[r2SCAN+rVV10] h-BN (No. 194), Er-for-B substitution: d_min(Er–N), q = +1 = 2.08 Å, off-centre displacement of the Er atom at charge +1 = 1.25 Å, d_min(Er–N), q = -1 = 2.08 Å, off-centre displacement of the Er atom at charge -1 = 1.08 Å
[DD-RSH-CAM] alpha-Si3N4 (No. 159), Er-for-Si substitution, substitutional on Wyckoff letter c (multiplicity 6), nitrogen coordination number 4, mean neighbour distance 1.74 Å: d_min(Er–N), q = +2 = 2.17 Å, off-centre displacement of the Er atom at charge +2 = 1.94 Å, d_min(Er–N), q = +1 = 2.17 Å, off-centre displacement of the Er atom at charge +1 = 1.92 Å, d_min(Er–N), q = -1 = 2.10 Å, off-centre displacement of the Er atom at charge -1 = 0.17 Å
[r²SCAN] 2H-AlN, Er-for-Al substitution: d_min(Er–N), q = +1 = 2.12 Å, off-centre displacement of the Er atom at charge +1 = 0.16 Å